When rhombohedral BaPdAuGa (R3m) (using the BaPdCuGa cell parameters) is calculated with SevenNet-0 (machine-learned potential), the single-crystal elastic constant C44 is 20.44 GPa, the ν_VRH is 0.367, the isotropic aggregate V_P is 3.464 km s⁻¹, the isotropic aggregate V_S is 1.589 km s⁻¹ and the elastic-constant Debye temperature T_D is 185.6 K.
When YGaN2 (R-3m) is calculated with SevenNet-0 (machine-learned potential), the single-crystal elastic constant C44 is 57.17 GPa, the ν_VRH is 0.413, the isotropic aggregate V_P is 5.815 km s⁻¹, the isotropic aggregate V_S is 2.242 km s⁻¹ and the elastic-constant Debye temperature T_D is 328.5 K.
We ran DFT (PBEsol) on trigonal Be₃Hg₃SeTe₅ (P3m1) and found that its single-crystal elastic constant C44 is 17.49 GPa, its ν_VRH is 0.317, its isotropic aggregate V_P is 3.343 km s⁻¹, its isotropic aggregate V_S is 1.732 km s⁻¹ and its elastic-constant Debye temperature T_D is 192.1 K.
When Mn2In3 (P4/m) is calculated with MACE-MPA-0 (machine-learned potential) (remark: not the ground state), the single-crystal elastic constant C44 is 20.46 GPa, the ν_VRH is 0.396, the isotropic aggregate V_P is 3.070 km s⁻¹, the isotropic aggregate V_S is 1.273 km s⁻¹ and the elastic-constant Debye temperature T_D is 158.9 K.
We ran PET-OMat-S (machine-learned potential) on Hf4Mo (R-3m) (on the lattice of Ta4Mo) and found that its single-crystal elastic constant C44 is 46.69 GPa, its ν_VRH is 0.381, its isotropic aggregate V_P is 4.247 km s⁻¹, its isotropic aggregate V_S is 1.861 km s⁻¹ and its elastic-constant Debye temperature T_D is 240.1 K.
We ran rigid-ion Morse (force field) on Mg2ZnO3 (P-3m1) and found that its single-crystal elastic constant C44 is 101.1 GPa, its ν_VRH is 0.251, its isotropic aggregate V_P is 8.108 km s⁻¹, its isotropic aggregate V_S is 4.675 km s⁻¹ and its elastic-constant Debye temperature T_D is 733.1 K.
When rhombohedral Co₃Ge₂Se₂ (R3̄m) is calculated with MACE-MPA-0 (machine-learned potential), the single-crystal elastic constant C44 is 67.51 GPa, the ν_VRH is 0.294, the isotropic aggregate V_P is 4.757 km s⁻¹, the isotropic aggregate V_S is 2.571 km s⁻¹ and the elastic-constant Debye temperature T_D is 346.0 K.
When trigonal BaSrLi₂Sb₂ (P3̄m1) is calculated with PET-MAD-S 1.6 (machine-learned potential), the single-crystal elastic constant C44 is 25.91 GPa, the ν_VRH is 0.203, the isotropic aggregate V_P is 3.779 km s⁻¹, the isotropic aggregate V_S is 2.307 km s⁻¹ and the elastic-constant Debye temperature T_D is 244.3 K.
When KCuC2 (P4/mmm) is calculated with SevenNet-0 (machine-learned potential), the single-crystal elastic constant C44 is 1.70 GPa and the ν_VRH is 0.280.
When hexagonal CsZnP (P6̄m2) is calculated with PET-MAD-S 1.6 (machine-learned potential), the single-crystal elastic constant C44 is 16.88 GPa, the ν_VRH is 0.211, the isotropic aggregate V_P is 4.038 km s⁻¹, the isotropic aggregate V_S is 2.443 km s⁻¹ and the elastic-constant Debye temperature T_D is 264.7 K.
We ran MACE-MPA-0 (machine-learned potential) on rhombohedral Mn₂Co₃GaS₈ (R3̄m) (remark: not the ground state) and found that its single-crystal elastic constant C44 is 31.62 GPa, its ν_VRH is 0.277, its isotropic aggregate V_P is 5.057 km s⁻¹, its isotropic aggregate V_S is 2.809 km s⁻¹ and its elastic-constant Debye temperature T_D is 365.7 K.
We ran DFT (PBEsol) on tetragonal Hg₂CdSTe₂ (I4̄m2) and found that its single-crystal elastic constant C44 is 17.18 GPa, its ν_VRH is 0.369, its isotropic aggregate V_P is 3.003 km s⁻¹, its isotropic aggregate V_S is 1.369 km s⁻¹ and its elastic-constant Debye temperature T_D is 145.8 K.